Computed values

## (101)-oriented α-cristobalite SiO$_2$ with a single-silanol surface concentration of 4.9 × 10¹⁴ cm⁻², C atom (bonded to 2 H, O and C; one of 4 alike) of intact adsorbed Zr(OEt)4, coverage 0.61 × 10¹⁴ cm⁻²
r²SCAN ΔSCF on r²SCAN+rVV10 geometries results
remark: its lab check passed, but had no case like this
C 1s binding energy (referenced to the vacuum level of the adsorbate-free surface, calibrated to one measured line): 291.77 eV

## bare m-HfO$_2$($\bar{1}$11) surface, C atom (in C4H10Ga; bonded to 2 H, C and Ga; one of 2 alike) of the adsorbed product of the step GaEt3 → GaEt2* + Et*, coverage 0.76 × 10¹⁴ cm⁻²
HSE06 ΔSCF on r²SCAN+rVV10 geometries results
remark: its lab check passed, but had no case like this; the product may have lower forms
C 1s binding energy (referenced to the vacuum level of the adsorbate-free surface, calibrated to one measured line): 289.05 eV